{"compound": "melt-quenched amorphous (Al2O3)0.639(HfO2)0.319(La2O3)0.042", "method": "r2SCAN+rVV10", "remark": "a learned potential made the glass", "mass density ρm [g/cm^3]": 4.849, "modulus of elasticity [GPa]": 152, "mean cationic coordination number ⟨CN⟩": 5.04, "mean bond length [Å]": 1.940, "ΔE_form [eV/atom]": -3.36}
{"compound": "amorphous Ge26Ag7Se45Te22", "method": "r²SCAN", "remark": "a learned potential made the glass", "static dielectric constant ε0": 15.4}
{"compound": "melt-quenched amorphous Ga15Ge32.5S52.5", "method": "HSE", "remark": "a learned potential made the glass", "computed band gap Eg excluding band-tail states [eV]": 2.47}
{"compound": "amorphous Si69Y17P14 oxide", "method": "r2SCAN with HSE06's shift", "remark": "a learned potential made the glass", "computed optical band gap (Tauc) [eV]": 6.85, "RI at 633 nm": 1.558}
{"compound": "amorphous Al50Si50 oxynitride with 40% N", "method": "r2SCAN+rVV10", "remark": "a learned potential made the glass", "mass density ρm [g/cm^3]": 2.986, "modulus of elasticity [GPa]": 169, "mean cationic coordination number ⟨CN⟩": 4.22, "mean bond length [Å]": 1.774, "ΔE_form [eV/atom]": -2.25}
{"compound": "melt-quenched amorphous Ge10Si20S70 (at.%)", "method": "a learned potential", "ρ_mass [g/cm^3]": 1.786, "atomic number density [atoms/nm³]": 30.46, "⟨CN⟩": 2.613}
{"compound": "amorphous Ge36Se37Te27", "method": "r2SCAN with HSE06's shift", "remark": "a learned potential made the glass", "RI at 1550 nm": 3.193}
{"compound": "melt-quenched amorphous (HfO2)0.61(SiO2)0.39", "method": "r²SCAN", "remark": "a learned potential made the glass", "static dielectric constant ε0": 12.3}
{"compound": "melt-quenched amorphous Ge15Si21Te56Se8", "method": "r2SCAN with HSE06's shift", "remark": "a learned potential made the glass; this method failed a lab check: Tauc gap, between like materials", "computed optical band gap (Tauc) [eV]": 0.984}
{"compound": "amorphous Ge22Sb19S59", "method": "r2SCAN+D3", "remark": "a learned potential made the glass", "energy of formation per atom [eV/atom]": -0.234}
{"compound": "melt-quenched amorphous (HfO2)0.446(Ta2O5)0.205(ZrO2)0.349", "method": "r2SCAN+rVV10", "remark": "a learned potential made the glass", "mass density ρm [g/cm^3]": 7.731, "modulus of elasticity [GPa]": 126, "mean cationic coordination number ⟨CN⟩": 6.27, "mean bond length [Å]": 2.071, "ΔE_form [eV/atom]": -3.45}
{"compound": "melt-quenched amorphous (ZrO2)0.51(TiO2)0.49", "method": "r²SCAN", "remark": "a learned potential made the glass", "static dielectric constant ε0": 25.5}
{"compound": "melt-quenched amorphous (ZnO)0.684(Al2O3)0.237(Ga2O3)0.079", "method": "r²SCAN", "remark": "a learned potential made the glass", "static dielectric constant ε0": 10.6}
{"compound": "melt-quenched amorphous (Bi2O3)0.538(PbO)0.323(TeO2)0.138", "method": "r2SCAN+rVV10", "remark": "a learned potential made the glass", "mass density ρm [g/cm^3]": 7.985, "modulus of elasticity [GPa]": 33.4, "mean cationic coordination number ⟨CN⟩": 4.67, "mean bond length [Å]": 2.260, "ΔE_form [eV/atom]": -1.24}
{"compound": "a-Ta50Hf13Si37", "method": "r²SCAN", "remark": "a learned potential made the glass", "mass density ρm [g/cm^3]": 12.18, "CN_avg": 11.9, "mean bond length [Å]": 2.886, "ΔE_form [eV/atom]": -0.326}
{"compound": "melt-quenched amorphous As7Sb39Te54", "method": "r2SCAN+rVV10", "remark": "a learned potential made the glass", "mass density ρm [g/cm^3]": 5.879, "modulus of elasticity [GPa]": 22.4, "CN_avg": 2.75, "mean bond length [Å]": 2.875, "ΔE_form [eV/atom]": 0.0235}
{"compound": "amorphous Si52K30Na18 oxide", "method": "r2SCAN with HSE06's shift", "remark": "a learned potential made the glass", "computed optical band gap (Tauc) [eV]": 5.35, "RI at 633 nm": 1.486}
{"compound": "melt-quenched amorphous (ZnO)0.859(Ga2O3)0.087(HfO2)0.054", "method": "r²SCAN", "remark": "a learned potential made the glass", "static dielectric constant ε0": 12.9}
{"compound": "amorphous Al45Si30Y25 oxynitride with 12% N", "method": "r2SCAN with HSE06's shift", "remark": "a learned potential made the glass", "computed optical band gap (Tauc) [eV]": 5.30, "RI at 633 nm": 1.766}
{"compound": "melt-quenched amorphous Ge17Sb20Te16S47", "method": "r2SCAN+rVV10", "remark": "a learned potential made the glass", "mass density ρm [g/cm^3]": 4.015, "modulus of elasticity [GPa]": 17.7, "CN_avg": 2.58, "mean bond length [Å]": 2.454, "ΔE_form [eV/atom]": -0.178}
{"compound": "melt-quenched amorphous (In2O3)0.818(MgO)0.182", "method": "r²SCAN", "remark": "a learned potential made the glass", "static dielectric constant ε0": 15.2}
{"compound": "melt-quenched amorphous (SiO2)0.844(P2O5)0.116(B2O3)0.04", "method": "r2SCAN+rVV10", "remark": "a learned potential made the glass", "mass density ρm [g/cm^3]": 2.217, "modulus of elasticity [GPa]": 55.7, "mean cationic coordination number ⟨CN⟩": 3.99, "mean bond length [Å]": 1.593, "ΔE_form [eV/atom]": -2.78}
{"compound": "melt-quenched amorphous La0.5Zr0.5O0.7N0.7", "method": "r²SCAN", "remark": "a learned potential made the glass", "static dielectric constant ε0": 27.7}
{"compound": "amorphous Ta86Bi14 oxide", "method": "r2SCAN+rVV10", "remark": "a learned potential made the glass", "mass density ρm [g/cm^3]": 7.813, "modulus of elasticity [GPa]": 86.8, "mean cationic coordination number ⟨CN⟩": 5.71, "mean bond length [Å]": 2.015, "ΔE_form [eV/atom]": -2.87}